Cu$_4$La (I$\bar{4}$m2, No. 119) was studied in r²SCAN, where its Cu–Cu nearest-neighbor distance equals 2.41 Å and its first-neighbor distance r(La–Cu) equals 2.93 Å. Within r²SCAN, KHg(HF2)F4 (P-1) is found to have an energy separation between the two highest valence bands of 0.24 eV. KPd2F5 (Pnma) was studied in r²SCAN, where its bulk modulus B$_0$ equals 35 GPa. GaPSe4 (P222) was studied in r2SCAN+rVV10, where its cell volume per atom equals 28.1 Å^3/atom.